Cd2TeS in P4/mmm
functional: DFT (PBE)
remark: doubtful: it includes the strain energy of another functional's geometry
mixing enthalpy with respect to Fm-3m CdTe and Fm-3m CdS: 88.89 meV per atom